With harmonic transition-state theory on RPBE//rev-vdW-DF2, we obtain for the reaction Hf(N(CH3)2)3(Cp)* → Hf(CH3NCH2)(N(CH3)2)2(Cp)* + H* on Si-terminated HfSi(210) (axes b < c < a) (remark: DFT didn't follow the whole path) a common logarithm of the rate constant of the back reaction in s⁻¹ per site, at 300 °C and unit coverages of 3.4 and a log10 of the reaction probability per gas-surface collision at 300 °C of -25.9. Calculations on a Se–Au defect pair (Se_Si–Au_Si) in Si (charge 0, spin 1/2, about Cs symmetry, nucleus: Si with 4 Si at 2.35 to 2.36 Å, 5.82 Å from the atom with the most spin, mean of 2 alike) with PBEsol on HSE06 geometries (remark: not a gapped ground state in this method; sensitive to the k-mesh; the isotropic part lacks core polarization) yield a ²⁹Si isotropic hf coupling (Axx + Ayy + Azz)/3 of -7.92 MHz and a silicon-29 dipolar hyperfine coupling constant (A∥ − A_iso)/2 of -1.83 MHz. With HSE06 hybrid DFT, we obtain for substitutional In on an Hf site near the amorphous HfO2/amorphous In3GaZn2O8 interface (2.1 Å into the amorphous HfO2 from interface 2, at a site bonded to 7 O) (remark: one site in one model; involves a charge at which the stack's own anions bond to each other; this method missed its lab check) an effective correlation energy U for defect charge q = 0 of -0.96 eV. With optB86b-vdW on r2SCAN geometries, we obtain for Co in solid solution in cubic Au (space group Fm-3m) (remark: the same calculation in r2SCAN missed its lab check on differences between solutes) an equilibrium vacancy-mechanism diffusion activation energy Q, measured from its lowest-energy site of 1.37 eV. Calculations on a lone Ta ad-atom on Nb(100) with r2SCAN+rVV10 (remark: this method missed its lab check on metal adatoms) yield an E_ads (vs. isolated atom, negative = bound) of -7.404 eV. With binary-encounter-Bethe (BEB) theory on G0W0 levels//ωB97X-D3(BJ), we obtain for gaseous B(SiMe3)Cl2 (name: dichloro(trimethylsilyl)borane) (remark: not checked against measurements) an electron-impact ionisation rate coefficient for Maxwellian electrons at kT = 2 eV of 4.2e-16 m³/s, an electron-impact ionisation rate coefficient for Maxwellian electrons at kT = 3 eV of 3.9e-15 m³/s, an electron-impact ionisation rate coefficient for Maxwellian electrons at kT = 5 eV of 2.8e-14 m³/s and an electron-impact ionisation rate coefficient for Maxwellian electrons at kT = 10 eV of 1.5e-13 m³/s. Calculations on H_i near SiO2/4H-SiC on the polar (0001) and (0001̄) faces (model 3) (2.0 Å into the amorphous SiO2 from interface 2, the C face, (000-1), of 4H-SiC against SiO2, bonded to 1 C at charge +1, bonded to 1 C at charge -1, Fermi level at the VBM of 4H-SiC, against H2 molecules) with r2SCAN meta-GGA (remark: one site in one model; includes a wider rearrangement of the stack; its rebonding leaves an atom further out short of a bond; the H stays a proton, with its electrons on the stack's own atoms; not checked against measurements) yield a formation energy (q = 0) of 0.80 eV. Calculations on Bi on Mg's site in MgZnSe2 (space group P-4m2) (an ordered alloy) with r2SCAN+rVV10 (remark: this charge state isn't settled) yield a net atomic charge of Bi from Bader analysis, defect charge state +2 of 1.11 e. With r2SCAN+rVV10, we obtain for one O atom on free-standing monolayer h-BN with a 21.8° tilt boundary of pentagons and heptagons, with B-B bonds (the relaxed defect's two sides differ, and one is called the upper, where it lands from below) a signed height above the sheet's mid-plane of -1.24 Å, a Bader effective charge of O of -1.61 e, a local moment of O in the PAW sphere of 0.00 μB, a shortest distance between the guest O and the B atoms of the sheet of 1.38 Å, a maximum displacement d_max of any atom in the sheet of 1.42 Å and a total spin moment Ms of 0.00 μB. With HSE06 hybrid DFT, we obtain for Co on Y's site in cubic Y2O3 (space group Ia-3) (charge +2, spin 3, on the Y site with 6 O at a mean 2.28 Å, about C1 symmetry, nucleus: O with 1 Co at 1.85 Å and 3 Y at 2.41 to 2.48 Å, 1.85 Å from the atom with the most spin) (remark: a lower, rearranged state exists) a p-orbital spin population in the atom's PAW sphere of 0.326 electrons. Calculations on a surface S atom (bonded to 3 Zn, and to Hf of the adsorbate; 0.1 Å below the adsorbate-free surface's top heavy atom; one of 2 alike) beside intact adsorbed HfCl4 on bare zinc-blende ZnS(110) (coverage 0.82 per nm²) with r2SCAN+rVV10 yield a d_min(S–Zn) of 2.29 Å, a length of the longest sulfur–zinc bond of 2.33 Å and a r(S_surf–Hf_ads) of 2.83 Å. Calculations on one Xe atom in amorphous SiO2 of ordinary density, built by bond switching with rev-vdW-DF2 on r2SCAN+rVV10 geometries (remark: not checked against measurements; the glass is a bond-switching model) yield a median permeation activation energy EP (5 cells, maximum along the most favorable pathway through the glass, measured from the free gas) of 2.48 eV and a median diffusion barrier over 5 cells (highest point on the lowest-barrier path through the glass, relative to the lowest-energy site) of 2.62 eV. With HSE06 hybrid DFT, we obtain for a H–Mg defect pair (H_i–Mg_Hf) in ordered Hf0.5Zr0.5O2 (space group Pc) (net spin 1 μB at charge -2 and 0 μB at charge -3) (remark: one charge is never the lowest (negative U); the pair isn't bound at some charges) a ΔQ (-2/-3) of 5.41 amu^½ Å and a largest shift in atomic position between the relaxed -2 and -3 charge states of 0.79 Å. With LAK on r2SCAN geometries, we obtain for an O atom (bonded to 1 Ga and 2 Zn; to 1 Ga and 3 Zn without the defect; 3.29 Å from the defect) at an O vacancy holding one H (charge +1; as H on metal; the missing O was bonded to 3 Ga; nearest metals Ga at 1.8 Å, Ga at 1.9 Å, Ga at 2.5 Å, Zn at 3.4 Å and Zn at 3.6 Å) in amorphous GaZnO_x (Ga/Zn = 1/2) (remark: such values missed their lab check; a learned potential made the glass; includes a lasting rearrangement of the glass) a C_Q (e²qQ/h) of ¹⁷O of 5.26 MHz. With HSE06 on r2SCAN geometries, we obtain for an H atom (of a hydroxyl; nearest O at 0.968 and 2.27 Å; its O has Ga at 1.93 Å (which has 5 O), Ga at 2.11 Å (4 O)) at interstitial H (charge -1; as a hydroxyl; nearest metals Ga at 2.4 Å, Ga at 2.6 Å, Zn at 2.7 Å, Ga at 3.0 Å and Ga at 3.2 Å) in amorphous GaZnO_x (Ga/Zn = 5/1) (remark: such values missed their lab check, which had only other elements; a learned potential made the glass; metals trap two of the electrons; includes a lasting rearrangement of the glass) a ²H quadrupolar coupling constant (C_Q) of 0.293 MHz and a quadrupolar asymmetry of 0.09. With HSE06 hybrid DFT, we obtain for a Zr–Ge defect pair (Zr_Al–Ge_Al) in sapphire (Al2O3) (charge -1, spin 1/2, about C3 symmetry, nucleus: O with 4 Al at 1.81 to 2.02 Å, 4.2 Å from the atom with the most spin, mean of 3 alike) an a_iso(¹⁷O) of -3.82 MHz, a uniaxial hyperfine constant b of the oxygen-17 nucleus (A∥ = a + 2b) of -0.46 MHz, an atomic spin population (Voronoi partitioning) of 0.003 electrons and a p-orbital spin population in the atom's PAW sphere of 0.002 electrons. Calculations on cyclo[CCCHCCH(O)CH]_ad → CHCCCHCCHO_ad on the (100) surface of Ir with RPBE//rev-vdW-DF2 yield a forward barrier Ea,fwd, referenced to the adsorbed reactant of 0.58 eV. With r2SCAN meta-GGA, we obtain for a self-supporting film (orientation (110), thickness 1.13 nm) of cubic CoSi2 (space group Fm-3m) (6 atomic layers, with 5 H atoms/nm² adsorbed in an ordered layer on the top face) (remark: not checked against measurements) an energy of adsorption per hydrogen atom from 1/2 H2, negative when bound, neglecting zero-point vibrations of -0.32 eV. Calculations on gaseous RhMe(CO)4 (name: tetracarbonyl(methyl)rhodium) with binary-encounter-Bethe (BEB) theory on G0W0 levels//ωB97X-D3(BJ) (remark: not checked against measurements) yield an electron-impact TICS at 10 eV of 0.300 Å², an electron-impact TICS at 12 eV of 1.21 Å², an electron-impact TICS at 15 eV of 2.73 Å², an electron-impact TICS at 20 eV of 6.57 Å², an electron-impact TICS at 30 eV of 13.2 Å² and an electron-impact TICS at 50 eV of 19.1 Å². Calculations on Ru on the N site (Ru_N) in hexagonal Ta5N6 (space group P63/mcm) with optB86b-vdW on r2SCAN geometries (remark: not checked against measurements) yield a defect formation energy of dissolved Ru, chemical potentials set by bulk Ru and N2 of 4.43 eV. Calculations on C bound to the Zr vacancy in hexagonal ZrB2 (space group P6/mmm) (C next to 3 B, host B displaced off the lattice sites, including the vacancy's formation, C taken from diamond, removed Zr referred to the pure element) with r2SCAN meta-GGA (remark: not checked against measurements) yield a solution energy E_sol excluding zero-point energy of 8.66 eV. Calculations on Sc on the Ba site (Sc_Ba) in rhombohedral BaTiO3 (space group R3m) with r2SCAN meta-GGA yield a net atomic charge of Sc from Bader analysis, defect charge state +1 of 2.08 e. Calculations on a Ga atom (bonded to 5 O at 1.87 to 2.09 Å) (the lower in coupling of 2 such) in Ga2O3 with an amorphous structure (defect-free, quenched sample 6) with r2SCAN with semicore states (remark: such values missed their lab check; a learned potential made the glass) yield a nuclear quadrupole coupling constant C_Q of ⁷¹Ga of -29.4 MHz. Calculations on the reaction Al-N + H2S → Al-SH + H-N of one molecule with one Al-N bond in amorphous-phase AlN (at one 1.81 Å bond picked for a low transition state and for a low product, with the attacked Al bonded to 4 N, and the leaving N to 4 Al at angles of 86°, 109° and 126° to the bond, with the molecule beside it, before it reacts) with r2SCAN+rVV10 (remark: a learned potential made the glass; other bonds change too) yield a net atomic charge on the attacked Al (Bader) of 2.41 e, a net Bader charge on the departing N of -2.37 e, a net atomic charge of the molecule's S from Bader analysis of -0.28 e and a Bader charge on the transferred H atom of -0.02 e. With DFT (PBEsol), we obtain for a BaTiO3/BaZrO3 superlattice (perovskite structure, (110) orientation) (2 and 2 cation planes in turn, stress-free) (remark: not checked against measurements) a ΔE vs. 0.5 BaTiO3 (perovskite) + 0.5 BaZrO3 (perovskite) of 23.5 meV per formula unit. With HSE06 + transition-state theory with a kT/h prefactor, we obtain for a regular In-O bond near the interface of Al2O3 on In-terminated InP(001) (0.5 Å into the amorphous Al2O3 from interface 1, the upper cation-terminated (001) face of InP against Al2O3, total charge 0, reaction: In-O + H2 → In-H + H-O) (remark: one path at one site in one model; the bonds that change differ from those named; may include a change elsewhere in the stack; not checked against measurements) a log10 of the forward rate constant (s⁻¹) from the ZPE-corrected barrier at 125 °C of 9.9 and a log10 of the forward rate constant (s⁻¹) from the ZPE-corrected barrier at 400 °C of 11.4. Calculations on the formation of RhCl(CO)* and CO* from RhCl(CO)2* on rhodium (111) precovered with C2H5 at an areal density of 5.0 × 10¹⁴ cm⁻² (1.01 nm² cell) with harmonic transition-state theory on RPBE//rev-vdW-DF2 (remark: the layer rearranges into a higher form than its reference, and a lower one may exist; the saddle has no imaginary mode on a rigid slab; may be too fast, as any rise to the separated fragments isn't counted) yield a log10 of the forward rate constant in s⁻¹ at 200 °C of 11.6, a log10 of the forward rate constant in s⁻¹ at 300 °C of 11.7 and a log10 of the forward rate constant in s⁻¹ at 400 °C of 11.8. With RPBE ΔSCF on r2SCAN+rVV10 geometries, we obtain for a surface Ta atom (bonded to 4 N, and to Cl of the adsorbate; 0.7 Å below the adsorbate-free surface's top heavy atom) beside reacted SiCl2 (split into ClSi (on N and Ta) and Cl (on Ta)) on clean, distorted cubic TaN(100) surface (coverage 0.65 per nm²) (remark: its lab check passed, but had no case like this; the thin slab distorts; the surface is metastable, as it has a lower form; includes a rearrangement of the slab; the slab is probably too thin, so it may be 0.4 eV off; its calibration, in a metal, may not carry over; other products may be lower) a binding energy of the Ta 4f7/2 photoemission line (zero at the Fermi level, calibrated using one measured line) of 23.27 eV. With r2SCAN+rVV10, we obtain for the reaction Si-O + H2 → Si-H + H-O of one molecule with one Si-O bond in amorphous La2Si2O7 (at one 1.61 Å bond picked as typical, with the attacked Si bonded to 4 O, and the leaving O to 1 Si and 2 La at angles of 100° and 143° to the bond) (remark: a learned potential made the glass) a change in zero-point energy on forming the prereaction complex from the gas-phase molecule and the empty glass of 0.21 eV. With r2SCAN meta-GGA, we obtain for Hf-substituted In2O3 (Ia-3, 1.56% of In atoms replaced, dopant density 4.8×10²⁰ cm⁻³) (periodic array of neutral dopants, site beside 6 O, at the undoped r2SCAN lattice, site symmetry 2, no spin-orbit coupling) (remark: not checked against measurements; another form is close in energy, and other methods may prefer it) a penetration of the Fermi level into the rigid conduction band of the undoped host filled with as many electrons of 0.845 eV and a g(EF) of the undoped host in the rigid-band model at equal electron concentration of 1.1e+21 per eV per cm³. Calculations on La at the Σ3 (112)[1-10] symmetric tilt grain boundary in bcc Mo (one solute atom per 0.73 nm²) with r2SCAN meta-GGA (remark: not checked against measurements) yield an energy change on moving the solute from a substitutional site in bulk Mo to its most stable site on either fracture surface of -4.91 eV. With rev-vdW-DF2, we obtain for an ordered monolayer of the phosphonic acid C10H6F17O3P (R-PO(OH)2 → RPO3* + H2, R = 1H,1H,2H,2H-perfluorodecyl) on bare Pt(111) (2.5 molecules per nm², 1 per cell) (remark: not checked against measurements) an energy of reaction per attached molecule starting from the unfunctionalised substrate and the gas (negative if downhill) of -0.42 eV, a monolayer formation energy per unit area from the uncoated surface and the gas (negative if favourable) of -1.0 eV/nm² and a work function of the bare surface of 5.99 eV.